{"compound": "V2WCr", "space_group": "Immm", "method": "r²SCAN", "calculated electronic band gap [eV]": 0.00}